{"compound": "AgCu2Au", "space_group": "P3m1", "system": "-1.2% biaxial strain in the (10-10) plane", "method": "revPBE", "remark": "doubtful", "energy relative to the unstrained cell [meV/atom]": 2.038}